DFT results

Q: What does rev-vdW-DF2 give for the band of the O-H stretch of weakly hydrogen-bonded OH bonded to Si (the lower in wavenumber of 2 such; one mode per cell) at the reacting site after the step Hf-O-H* + ZrCl4 → Hf-O-ZrCl3* + HCl (earlier: HfCl4 binds at O-H and loses Cl as HCl, then H2O replaces the grafted group's Cl with OH, releasing HCl (three times)) on α-cristobalite SiO₂(101) surface with 4.9 single silanol groups per nm² (1.6 nm² per periodic cell) (remark: the product may have lower forms)?
A: The mean length of the stretching bonds is 0.983 Å.